Simulation summary

HSE06 run on diamond cubic Si (Fd-3m), Sn on Si's site next to interstitial Fe, charge +1, spin 3/2, about C2v symmetry, nucleus: Si with 4 Si at 2.33 to 2.36 Å, 4.8 Å from the atom with the most spin, mean of 2 alike (remark: the isotropic part lacks core polarization) finished: isotropic ²⁹Si hyperfine parameter A_iso = -2.06 MHz, ²⁹Si anisotropic HFCC A_aniso (A∥ = A_iso + 2A_aniso) = -0.56 MHz